Calculated properties

compound	space group	system	theory	remark	result
cubic Nb2VW (110) surface	Fm-3m, no. 225	9.0-Å-thick slab	PBEsol	-	surface energy σ 2.64 J m⁻²
orthorhombic Ga (gallium)	Cmcm, no. 63	(110) facet, 13.1-Å-thick slab	PBEsol	-	average distance from each atom to its closest neighbor 2.697 angstrom; slab thickness d between the centres of the outermost atoms 10.05 angstrom; minimum atomic pair distance r_min 2.697 angstrom
trigonal Ta3Nb2C2N3	P3m1, no. 156	zirconium at the tantalum position (ZrTa) (site 1 of 3), 1 of 12 replaced	r2SCAN+SOC	-	density of electronic states g(E) within roughly 0.4 eV on either side of the Fermi level 0.445 states/eV per atom
trigonal SnP2O6F2	P-3, no. 147	-	SevenNet-l3i5+D3(BJ) (machine-learned potential)	without LO-TO splitting	highest optical phonon frequency at Γ 1056 cm^-1
hexagonal Y3PtGa3Sn2 (10-10) surface	P-62m, no. 189	6.3-Å-thick slab	optB88-vdW	doubtful	density of electronic states g(E) within roughly 0.2 eV on either side of the Fermi level 0.484 states/eV per atom
monoclinic PdZrMoSe6	Cm, no. 8	neutral boron interstitial defect (B_{i}), vs. pure elements, 27 atoms/cell	OFR2	doubtful: it includes the strain energy of another functional's geometry	defect formation enthalpy ΔHf 1.33 eV
CaMg5Pt6	Cmmm	-	r²SCAN	-	lattice parameter along the a axis 4.282 angstrom; cell length b 12.85 angstrom; cell length c 7.093 angstrom; mass per unit volume 11.33 g/cc; average distance from each atom to its closest neighbor 2.723 angstrom; minimum atomic pair distance r_min 2.702 angstrom
L10 TiIr	-	-	PBEsol+DMFT	-	maximum long-time d-shell magnetic moment in the paramagnetic phase 0.135 μ_B; largest instantaneous d-electron local moment 1.569 μ_B; quasiparticle mass renormalization 1.123